Q: What does LDA give for α-ZrSi (space group Pnma)?
A: The D(E) averaged from about 0.2 eV below to about 0.2 eV above EF is 0.262 states/eV per atom.

Q: What does LDA give for the rhombohedral VTaC2(10-10) surface (space group R-3m) (5.2 Å film)?
A: The D(E) averaged from about 0.2 eV below to about 0.2 eV above EF is 0.515 states/eV per atom.

Q: What does PBEsol give for the rhombohedral RuRh(11-20) surface (space group R-3m) (5.3 Å film)?
A: The D(E) averaged from about 0.2 eV below to about 0.2 eV above EF is 1.517 states/eV per atom.

Q: What does PBE+D3(BJ) give for ZrSnS2Se2 (space group P2/m) (remark: doubtful)?
A: The D(E) averaged from about 0.2 eV below to about 0.2 eV above EF is 0.154 states/eV per atom.

Task: estimate the PBEsol result for the orthorhombic TiNb2N3(010) surface (space group Cmcm) (7.6 Å film).
Answer: D(E) averaged from about 0.2 eV below to about 0.2 eV above EF 0.467 states/eV per atom

Task: estimate the PBEsol result for a (11-20) slab of hexagonal niobium phosphide (NbP) (space group P-6m2) (8.2 Å film).
Answer: D(E) averaged from about 0.2 eV below to about 0.2 eV above EF 0.510 states/eV per atom

Q: What does r²SCAN give for a (110) slab of niobium metal (Nb) (11.7 Å film)?
A: The D(E) averaged from about 0.2 eV below to about 0.2 eV above EF is 1.369 states/eV per atom.

Q: What does PBE+rVV10L give for the orthorhombic PdNiSi2(100) surface (space group Pmn21) (10.2 Å film)?
A: The D(E) averaged from about 0.2 eV below to about 0.2 eV above EF is 0.382 states/eV per atom.

Task: estimate the RPBE result for a film, in (010) orientation, of Cu2Al3 (about 9 Å thick ({331} on the underlying cubic axes), with Sn for the outermost Al).
Answer: D(E) averaged from about 0.2 eV below to about 0.2 eV above EF 0.362 states/eV per atom

Task: estimate the WC result for an ultrathin sheet of 1T-tantalum(IV) sulfide (1 layer).
Answer: D(E) averaged from about 0.2 eV below to about 0.2 eV above EF 0.495 states/eV per atom

Task: estimate the PBEsol result for hexagonal tungsten mononitride (WN) (space group P63/mmc).
Answer: D(E) averaged from about 0.2 eV below to about 0.2 eV above EF 0.387 states/eV per atom and average vF 8.245 10⁵ m/s

Task: estimate the PBE result for the anti-CdI2-type tantalum hemicarbide(11-20) surface (4.6 Å film).
Answer: D(E) averaged from about 0.2 eV below to about 0.2 eV above EF 0.778 states/eV per atom

Task: estimate the r²SCAN result for a film, in (001) orientation, of Rh2Al9 (about 9 Å thick).
Answer: D(E) averaged from about 0.2 eV below to about 0.2 eV above EF 0.366 states/eV per atom

Q: What does PBE give for the orthorhombic ordered RuP0.5As0.5(010) surface (space group Pmc21) (12.9 Å film)?
A: The D(E) averaged from about 0.2 eV below to about 0.2 eV above EF is 0.530 states/eV per atom.

Q: What does WC give for hexagonal Na2AgSn (space group P63/mmc)?
A: The D(E) averaged from about 0.2 eV below to about 0.2 eV above EF is 0.568 states/eV per atom.

Q: What does r²SCAN give for the orthorhombic WGeSi(010) surface (space group Cmcm) (4.0 Å film)?
A: The D(E) averaged from about 0.2 eV below to about 0.2 eV above EF is 0.385 states/eV per atom.